Simulation summary

Formula; Space group; Case; Method; Remark; Density of states within about 0.2 eV of the Fermi energy [states/eV per atom]
Y5Ag; P4/mmm; -; BLYP; -; 1.523
B20 PdAl(110) surface; -; 3.4 Å film; r2SCAN; doubtful; 0.567
IrNiSi; P4/nmm, No. 129; -; HSE06; -; 0.564
Rh4Cu(10-11) surface; R-3m, No. 166; 4.6 Å film; r2SCAN; -; 1.508